DFT results

Formula & Case & Method & Remark & Result \\
\hline
amorphous SiO2 with 4.1 OH per nm² & reaction O-H* + Ru(cymene)(chd) → O-Ru(chd)(cymene·H)* (Ru(cymene)(chd) = (1,3-cyclohexadiene)(p-cymene)ruthenium) at a full inhibitor layer of bis(dimethylamino)dimethylsilane (bound by SiMe2(NMe2)2 + H* → SiC4H12N* + C2H7N; 2.1 per nm²), less one molecule per cell,, 1.45 nm² cell & rev-vdW-DF2//r2SCAN+rVV10 & not checked against measurements; one patch of a glass that a learned potential made; the reference layer relaxed to a lower form; the slab has a lower form & transition-state energy (relative to the separated reactants) 1.07 eV; activation barrier (from the adsorbed state) 1.92 eV; shift of the transition-state energy by the inhibitor (inhibited less uninhibited surface, each at its best site) 0.80 eV; reaction energy (from the separated reactants to the adsorbed products) 0.40 eV \\
amorphous Si3N4 with 4.3 NH2 and 4.3 NH per nm² & reaction [C2H4S2]H* + HfCl4 → [C2H4S2]HfCl3* + HCl at a full inhibitor layer of 1,2-ethanedithiol (bound by ethanedithiol + NH2* → C2H5S2* + NH3; 3.4 per nm²), 1.16 nm² cell & rev-vdW-DF2//r2SCAN+rVV10 & not checked against measurements; its edge-sharing tetrahedra may be unusually reactive; one patch of a glass that a learned potential made; the reference layer relaxed to a lower form; the slab has a lower form & transition-state energy (relative to the separated reactants) -0.04 eV; activation barrier (from the adsorbed state) 1.05 eV; reaction energy (from the separated reactants to the adsorbed products) -0.09 eV; reaction energy (from the separated reactants to the separated products) 0.10 eV \\
clean Mo(110) & reaction [C4H9O3P]H* + MoO2Cl2 → [C4H9O3P]MoOCl2(OH)* at a full inhibitor layer of butylphosphonic acid (bound by BuPO3H2 → PC4H10O3* + ½ H2; 5.9 per nm²), supercell area of 1.54 nm² & r2SCAN+rVV10 & not checked against measurements; a higher saddle may lie on the way & transition-state energy (relative to the separated reactants) 1.85 eV \\
clean W(110) & reaction MoCl5 → MoCl4* + Cl* at a full inhibitor layer of acetic acid (bound by AcOH → C2H3O2* + ½ H2; 7.4 per nm²), less one molecule per cell,, supercell area of 1.48 nm² & rev-vdW-DF2//r2SCAN+rVV10 & not checked against measurements; the inhibitors move aside, over an unknown barrier & transition-state energy (relative to the separated reactants) -0.29 eV; shift of the transition-state energy by the inhibitor (inhibited less uninhibited surface, each at its best site) 5.85 eV \\